First-principles data

At the PBEsol level, cerium cobalt silicide (CeCoSi2) (Cmcm) shows a density of states within about 0.2 eV of the Fermi energy of 0.877 states/eV per atom.
At the r2SCAN level, ordered Rb0.5Cs0.5ScS2 (P-6m2) shows a m_e* of 0.63 mₑ.
At the r2SCAN level, NbGe2O6 (P-31m) shows a cell volume per atom of 10.2 Å3/atom.
According to SevenNet-0 (machine-learned potential), HfPtNi2Al4 (R3m) has a modulus of rigidity (Hill average) of 33.13 GPa, a Hill Young's modulus E_H of 91.40 GPa, a second-order elastic constant C11 of 213.8 GPa, a second-order elastic constant C12 of 148.1 GPa, a second-order elastic constant C13 of 93.61 GPa and a second-order elastic constant C33 of 125.3 GPa.
At the PET-OMat-S (machine-learned potential) level, Sc4SiS4 (Cc) shows a modulus of rigidity (Hill average) of 29.68 GPa, a Hill Young's modulus E_H of 78.97 GPa, a Poisson's ratio (Voigt–Reuss–Hill average) of 0.330, a longitudinal sound velocity v_l (polycrystalline) of 6.092 km/s, an aggregate shear-wave velocity V_S of 3.066 km/s and a θ_D from elastic constants of 379.3 K.
According to PET-OMat-S (machine-learned potential), magnesium titanium nitride (MgTi2N) (C2/m) (remark: doubtful; without LO-TO splitting) has a maximum zone-center phonon frequency (no LO-TO splitting) of 584 cm^-1.
According to PET-OMat-S (machine-learned potential), Lu2TeS (P63/mmc) (remark: without LO-TO splitting) has a maximum zone-center phonon frequency (no LO-TO splitting) of 308 cm^-1.
At the MS-PBEl level, C4H4Cl2 (P-1) (remark: doubtful: it includes the strain energy of another functional's geometry) shows a ΔH_f of -0.05 eV atom⁻¹.
According to LDA, zirconium tin sulfide (Zr2SnS6) (P-3m1) (biaxially strained by -1.2% in the (0001) plane) has a computed E_g^dir of 1.459 eV.
At the PBEsol level, Mn4Co3Ni intermetallic (P4/mmm) shows a density of states within about 0.2 eV of the Fermi energy of 0.864 states/eV per atom, a near-E_F spin polarization of 60.63 %, a largest on-site spin moment of 3.144 Bohr magnetons, a magnetocrystalline anisotropy K per atom (K > 0 for an easy axis) of -0.002 meV per atom, a K_u of -0.025 MJ/m³ and an orbital magnetic moment μ_L of the most magnetic species of 0.011 Bohr magnetons.
At the r2SCAN level, Cu2ZnGeSTe3 (Cm) shows a ΔH_f of -0.29 eV atom⁻¹.
At the LDA level, In2Al2STe3 (P3m1) (+2% biaxial strain in the (0001) plane) shows a m_e* of 0.15 mₑ.
At the PBEsol level, Hf2ZrTiSi4 (Pm) (-4.5% uniaxial strain along [100]) shows a cell volume per atom of 16.0 Å3/atom.
At the HSE06 level, CaMg (Pnma) shows a ΔH_f of -0.02 eV atom⁻¹.
At the PET-OMat-S+D3(BJ) (machine-learned potential) level, ordered Mg0.125Zn0.875Se (I-42m) shows a cell volume per atom of 23.1 Å3/atom.
According to LAK, Cs2ScAlF4Cl4 (I4/mmm) has a computed bandgap of 5.07 eV.